{"formula": "gaseous MgCp(SMe)⁺", "case": "doublet, cation of: (cyclopentadienyl)(methanethiolato)magnesium", "xc": "ωB97X-D3(BJ)", "Hirshfeld atomic charge of Mg [e]": 0.62, "Hirshfeld (stockholder) charge of coordinated cyclopentadienyl [e]": -0.04, "Hirshfeld charge on the methanethiolato ligand [e]": 0.41, "unpaired spin population on magnesium from Hirshfeld analysis": 0.03, "cyclopentadienyl ligand spin population from Hirshfeld analysis": 0.01, "Hirshfeld spin population on the methanethiolato ligand": 0.96}
{"formula": "gaseous MgHCl", "case": "name: chlorohydridomagnesium", "xc": "ωB97X-D3(BJ)", "Hirshfeld atomic charge of Mg [e]": 0.61, "Hirshfeld atomic charge of H [e]": -0.23, "Hirshfeld atomic charge of Cl [e]": -0.38}
{"formula": "gaseous Mg(NH2)(NEt2)", "case": "name: amido(diethylamido)magnesium", "xc": "ωB97X-D3(BJ)", "Hirshfeld atomic charge of Mg [e]": 0.63, "Hirshfeld charge on the NH2 ligand [e]": -0.36, "sum of Hirshfeld atomic charges over the diethylamido ligand [e]": -0.28}
{"formula": "gaseous MgCl(NHtBu)⁻", "case": "doublet, anion of: (tert-butylamido)chloromagnesium", "xc": "ωB97X-D3(BJ)", "Hirshfeld atomic charge of Mg [e]": 0.02, "Hirshfeld atomic charge of Cl [e]": -0.49, "Hirshfeld charge on the tert-butylamido ligand [e]": -0.53, "unpaired spin population on magnesium from Hirshfeld analysis": 0.88, "unpaired spin population on chlorine from Hirshfeld analysis": 0.05, "Hirshfeld spin population on the tert-butylamido ligand": 0.07}
{"formula": "gaseous Mg(allyl)2⁺", "case": "doublet, cation of: bis(allyl)magnesium", "xc": "ωB97X-D3(BJ)", "Hirshfeld atomic charge of Mg [e]": 0.63, "least positive Hirshfeld charge on one allyl ligand [e]": -0.09, "most positive Hirshfeld charge on one allyl ligand [e]": 0.45, "unpaired spin population on magnesium from Hirshfeld analysis": 0.07, "lowest Hirshfeld spin population on one allyl ligand": 0.00, "highest Hirshfeld spin population on one allyl ligand": 0.92}
{"formula": "gaseous MgCl(OH)⁺", "case": "doublet, cation of: chloro(hydroxo)magnesium", "xc": "ωB97X-D3(BJ)", "Hirshfeld atomic charge of Mg [e]": 1.08, "Hirshfeld atomic charge of Cl [e]": -0.07, "Hirshfeld partial charge of the OH fragment [e]": -0.01, "unpaired spin population on magnesium from Hirshfeld analysis": 0.00, "unpaired spin population on chlorine from Hirshfeld analysis": 0.42, "Hirshfeld ρs(OH ligand)": 0.58}
{"formula": "gaseous Mg(tBu)Cl⁺", "case": "doublet, cation of: (tert-butyl)chloromagnesium", "xc": "ωB97X-D3(BJ)", "Hirshfeld atomic charge of Mg [e]": 0.74, "Hirshfeld partial charge of the t-Bu group [e]": 0.54, "Hirshfeld atomic charge of Cl [e]": -0.29, "unpaired spin population on magnesium from Hirshfeld analysis": 0.10, "Hirshfeld spin population on the tert-butyl ligand": 0.89, "unpaired spin population on chlorine from Hirshfeld analysis": 0.01}
{"formula": "gaseous MgMe(OH)⁻", "case": "doublet, anion of: hydroxo(methyl)magnesium", "xc": "ωB97X-D3(BJ)", "Hirshfeld atomic charge of Mg [e]": -0.03, "Hirshfeld charge of the methyl ligand [e]": -0.48, "Hirshfeld partial charge of the OH fragment [e]": -0.49, "unpaired spin population on magnesium from Hirshfeld analysis": 0.81, "integrated Hirshfeld spin density on the methyl group": 0.12, "Hirshfeld ρs(OH ligand)": 0.06}
{"formula": "gaseous MgBr(NH2)⁺", "case": "doublet, cation of: amidobromomagnesium", "xc": "ωB97X-D3(BJ)", "Hirshfeld atomic charge of Mg [e]": 0.86, "Hirshfeld atomic charge of Br [e]": -0.22, "Hirshfeld charge on the NH2 ligand [e]": 0.36, "unpaired spin population on magnesium from Hirshfeld analysis": 0.04, "unpaired spin population on bromine from Hirshfeld analysis": 0.00, "Hirshfeld-integrated spin density on the amide (NH2) ligand": 0.96}
{"formula": "gaseous MgH2⁺", "case": "doublet, in loosely held pieces, cation of: magnesium dihydride", "xc": "ωB97X-D3(BJ)", "Hirshfeld atomic charge of Mg [e]": 0.89, "Hirshfeld charge on each H atom [e]": 0.06, "unpaired spin population on magnesium from Hirshfeld analysis": 0.95, "Hirshfeld spin population ρ_spin of each H": 0.03}
{"formula": "gaseous MgCpBr⁻", "case": "doublet, anion of: bromo(cyclopentadienyl)magnesium", "xc": "ωB97X-D3(BJ)", "Hirshfeld atomic charge of Mg [e]": 0.11, "Hirshfeld (stockholder) charge of coordinated cyclopentadienyl [e]": -0.58, "Hirshfeld atomic charge of Br [e]": -0.52, "unpaired spin population on magnesium from Hirshfeld analysis": 0.75, "cyclopentadienyl ligand spin population from Hirshfeld analysis": 0.17, "unpaired spin population on bromine from Hirshfeld analysis": 0.08}
{"formula": "gaseous Mg(iPr-amd)2⁺", "case": "doublet, cation of: bis(N,N'-diisopropylacetamidinato)magnesium", "xc": "ωB97X-D3(BJ)", "Hirshfeld atomic charge of Mg [e]": 0.55, "least positive Hirshfeld charge on one N,N'-diisopropylacetamidinato ligand [e]": -0.14, "most positive Hirshfeld charge on one N,N'-diisopropylacetamidinato ligand [e]": 0.59, "unpaired spin population on magnesium from Hirshfeld analysis": 0.01, "lowest Hirshfeld spin population on one N,N'-diisopropylacetamidinato ligand": 0.00, "highest Hirshfeld spin population on one N,N'-diisopropylacetamidinato ligand": 0.98}